Computed values

DFT-r2SCAN run on low-density non-crystalline InGaZnO4 (mass density 5.53 g/cm³), In atom (with a share of the trapped electrons; neighbours O at 2.09, 2.23, 2.38 and 2.40 Å; nearest metal Zn at 2.65 Å; 1.89 Å from the defect) at an O vacancy (charge 0; the missing O was bonded to 1 In, 1 Ga and 2 Zn; nearest metals In at 1.9 Å, Zn at 2.0 Å, Zn at 2.2 Å, Ga at 2.3 Å and Zn at 3.6 Å) (remark: a learned potential made the glass) finished: change in atomic-sphere s occupancy Δn_s (same atom, with the defect minus without) = 0.22